First-principles data

Q: What does RPBE give for Si at the Cu Σ3 (111)[1-10] symmetric tilt GB (fcc) (1 solute atom per 0.66 nm²) (remark: the same calculation in r2SCAN missed its lab check)?
A: The segregation energy from a substitutional site in bulk Cu (negative if bound) (most stable site) is -0.01 eV.